Simulation summary

α-SnSe in Pnma; r2SCAN+rVV10 (remark: of the electrons alone, at long wavelengths); refractive index: 3.88; birefringence: 0.253; vs lab value: refractive index = 3.595 (long-wavelength limit, n infinity)